Formula  Space group  Case  Theory  Remark  Result
Mg2MnIBr5  Cm, No. 8  spins alternating (110) planes  MS0  doubtful: it includes the strain energy of another functional's geometry  energy relative to the ferromagnetic start -2.41 meV per Mn atom
Sr4Au3Sb  I4/mmm, No. 139  -  HSE06  -  energy of formation -0.79 eV/atom
TiNbC  P3m1, No. 156  P3m1 order with 50% unlike pairs  r2SCAN+rVV10  doubtful: it includes the strain energy of another functional's geometry  energy relative to the P-3m1 order with 12% unlike pairs 8.361 meV/atom
BaSrZrTiO6  F-43m  -  GLLB-SC  -  mean electron mass 0.80 m_e
Ta2VWN4  P3m1, No. 156  -1.2% biaxial strain in the (0001) plane  WC  -  calculated band gap 0.00 eV
MgAuSb  F-43m, No. 216  -1% biaxial strain in the (001) plane  TM  -  volume 22.0 Å³/atom
monoclinic AlNbO4  C2/m  +1.5% uniaxial strain along [010]  PET-MAD-S 1.6+D3(BJ) (machine-learned potential)  -  volume 11.8 Å³/atom
PtPdV6Si4  Pm, No. 6  -1% uniaxial strain along [010]  PBEsol  -  calculated band gap 0.00 eV